DFT results

Compound	Space group	Method	Remark	Formation energy referenced to the Pmma phases of CuSiO3 and CuSiS3 [meV per atom]
CuSiSO2	Pmc21, No. 26	TM	doubtful: it includes the strain energy of another functional's geometry	34.97